crystal; space group; case; method; formation energy [eV]
tetragonal Cd1 Se2 Zn1; P4̄m2, tetragonal; neutral zinc-on-cadmium antisite defect, 32-atom cell, from the pure elements; DFT (PBEsol); -0.19